| Crystal | Space group | Theory | Volume [Å³ per atom] |
|---|---|---|---|
| Mo1 N2 Ti1 | P-3m1 | MACE-MPA-0 (machine-learned potential) | 10 |